{"formula": "a-InGaZnO4 model prepared by cooling at 3 K/ps", "case": "Ga atom (bonded to 5 O; 3.67 Å from the defect) at interstitial H (charge -1; as H on metal; nearest metals Zn at 1.6 Å, Ga at 2.0 Å, Zn at 2.2 Å, Zn at 2.8 Å and Ga at 2.9 Å)", "xc": "LAK on r2SCAN geometries", "remark": "such values missed their lab check; a learned potential made the glass; usually not the lowest form at this charge", "quadrupole coupling C_Q of ⁷¹Ga [MHz]": 28.2}
{"formula": "methyl-terminated amorphous SiO2 with residual OH (2.8 Si-CH3 and 1.4 OH per nm²), a model of SiOCH", "case": "bis(ethylcyclopentadienyl)ruthenium adsorbed on a full inhibitor layer of (dimethylamino)trimethylsilane (bound by SiMe3(NMe2) + H* → SiC3H9* + C2H7N; 0.7 per nm²), 1.45 nm² cell", "xc": "transition-state theory on HSE06-D3(BJ)//r2SCAN+rVV10", "remark": "not checked against measurements; one patch of a glass that a learned potential made; the slab may have a lower form; with estimated vibrations", "Arrhenius activation energy of molecular desorption (250 °C) [eV]": 0.71, "log10 of the rate constant of molecular desorption in s⁻¹ (150 °C)": 9.7, "log10 of the rate constant of molecular desorption in s⁻¹ (250 °C)": 11.4, "log10 of the rate constant of molecular desorption in s⁻¹ (350 °C)": 12.5}